{"compound": "Zn2Al3Sb3Te2", "space_group": "Cmc21", "method": "r2SCAN meta-GGA", "high-frequency dielectric constant ε_∞ (r2SCAN)": 9.08}
{"compound": "MgIn2SnN4", "space_group": "Pc", "method": "r2SCAN meta-GGA", "high-frequency dielectric constant ε_∞ (r2SCAN)": 6.63}